Compound, Symmetry, Case, experiment, Theory, Remark, Result
cubic Hg2O7Pt2, "Fd-3m, #227", +2% uniaxial deformation along [001], -, GGA-PBE, -, volumetric mass density 10.80 g/cc; mean NN distance 2.063 Å; minimum first-shell distance around Pt 1.987 Å; distance from Pt to its farthest first-shell neighbor 2.005 Å; mean ε_trans -0.621 %
tetragonal Pd3Ru2Si10, "I4/mmm, #139", -, -, DFT-LDA, -, volumetric mass density 5.845 g/cc; mean NN distance 2.426 Å; length of lattice vector a 3.986 Å; cell length c 28.68 Å; average Pd-site bond length (8 nearest neighbors) 2.475 Å
cubic CoGe, "Pm-3m, #221", -, "CoGe (Ni3Sn4 type, C2/m): density 8.24 g/cm³ (pycnometric)", GGA-PBEsol, -, volumetric mass density 9.111 g/cc; mean NN distance 2.497 Å; length of lattice vector a 2.884 Å; average Ge-site bond length (8 nearest neighbors) 2.497 Å
tetragonal Ge4InPdY2, "P4/mmm, #123", -, -, GGA-PBEsol, -, volumetric mass density 7.437 g/cc; mean NN distance 2.935 Å; length of lattice vector a 4.372 Å; cell length c 8.056 Å; average Ge-site bond length (12 nearest neighbors) 3.013 Å
cubic AgPb3, "Pm-3m, #221", -, -, GGA-PBE, -, volumetric mass density 10.67 g/cc; mean NN distance 3.424 Å; length of lattice vector a 4.842 Å; average Pb-site bond length (12 nearest neighbors) 3.424 Å
cubic RuSiV, "F-43m, #216", -, -, GGA-PBE, -, volumetric mass density 6.388 g/cc; mean NN distance 2.477 Å; length of lattice vector a 5.721 Å; average Ru-site bond length (8 nearest neighbors) 2.477 Å
orthorhombic CoHfMn, "Imma, #74", -, -, GGA-PBEsol, not the ground state, volumetric mass density 12.16 g/cc; mean NN distance 2.505 Å; length of lattice vector a 4.647 Å; lattice parameter b 4.941 Å; cell length c 6.956 Å; average Hf-site bond length (16 nearest neighbors) 2.868 Å
cubic AgAl, "Fd-3m, #227", -, -, GGA-PBEsol, -, volumetric mass density 6.706 g/cc; mean NN distance 2.789 Å; length of lattice vector a 6.440 Å; average Al-site bond length (8 nearest neighbors) 2.789 Å